4H-SiC in P63mc, interstitial P, 4H polytype, charge +3, no free-carrier scattering, 1e20 defects/cm³ by PBEsol (partly with r2SCAN force constants) + T-matrix and Boltzmann transport (remark: the same calculation in r2SCAN missed its lab check on dopants that give free carriers; the defect's scattering is probably a little low; from a small supercell, whose images affect the defect strongly; the force constants are rough) => phonon thermal conductivity normal to the c-axis at 300 K 248 W/mK, lattice contribution to the thermal conductivity in the c direction at 300 K 214 W/mK
wurtzite AlN in No. 186, platinum substituting for aluminum, charge state 0, 3 unpaired spins, isotropic average by PBEsol (partly with r2SCAN force constants) + T-matrix and Boltzmann transport (remark: the same calculation in r2SCAN missed its lab check; leaves out scattering by the defect's spin or reorientation) => lattice heat conductivity for 1 × 10¹⁷ defects per cubic centimetre at 300 K 307 W/mK, lattice thermal conductivity at 300 K for a defect concentration of 1 × 10¹⁸ cm⁻³ 292 W/mK, lattice thermal conductivity (LTC) with 1 × 10^19 defects/cm^3 at T = 300 K 240 W/mK, κ_latt(300 K) at a defect concentration of 1×10²⁰ cm⁻³ 113 W/mK, lattice thermal conductivity at 300 K for a defect concentration of 1 × 10²¹ cm⁻³ 25.7 W/mK